Computed values

Calculations on the etch step (*O)2SiF2 + HF(g) + H2O(g) → (*O)SiF3 + *OH + H2O(g) (HF breaking the Si-O back bond, with H2O as the proton's relay) on α-quartz SiO2(0001) with 9.7 F per nm² (1.44 nm² cell) with r2SCAN+rVV10 (remark: the saddle may be that of another motion; so low a frequency is only rough) yield a lower bound on the transition state's imaginary frequency of 54 cm-1.